{"formula": "(100)-oriented TiO₂/ZrO₂ superlattice in the rutile structure", "case": "7/1 cation-layer stacking, stress-free, P2 symmetry, ideal rutile axes", "xc": "r2SCAN+rVV10", "remark": "not checked against measurements; the rutile cell can't hold a distortion that may lower it; functionals disagree on whether it's polar; the cell is polar, so this may be a frozen ferroelectric's response; undoped rutile TiO2 comes out much too soft", "ionic polarization from formal charges [μC/cm²]": 3.6}
{"formula": "perovskite SrZrO3 with 2 La for Sr and 1 Sr vacancy in 8 formula units", "case": "lowest arrangement found, stress-free, space group Pm, pseudocubic axes a ≤ b ≤ c", "xc": "LDA", "remark": "not checked against measurements; the cell is polar, so this may be a frozen ferroelectric's response; includes local shifts around the defects", "ionic polarization from formal charges [μC/cm²]": 4.6}
{"formula": "perovskite superlattice with BaTiO₃ and BaSnO₃ layered parallel to the (001) plane", "case": "3 and 1 cation planes in turn, stress-free, space group Amm2, pseudocubic axes a ≤ b", "xc": "LDA", "remark": "not checked against measurements; the cell is polar, so this may be a frozen ferroelectric's response; its symmetry isn't settled", "ionic polarization from formal charges [μC/cm²]": 16.9}
{"formula": "Nd-substituted CaTiO₃ perovskite (2 Nd replacing Ca, 1 Ca vacancy, 8-f.u. cell)", "case": "lowest-energy configuration found, zero stress, Pmm2, pseudocubic axes a ≤ b ≤ c", "xc": "r2SCAN+rVV10", "remark": "not checked against measurements; the perovskite cell's tilts and polarity may come from its cation order; the cell is polar, so this may be a frozen ferroelectric's response; includes local shifts around the defects", "ionic polarization from formal charges [μC/cm²]": 26.0}